| Compound | Space group | Method | Volume [Å³ per atom] |
|---|---|---|---|
| Cu2Ga2STe3 | C2, No. 5 | DFT-r2SCAN | 24.9 |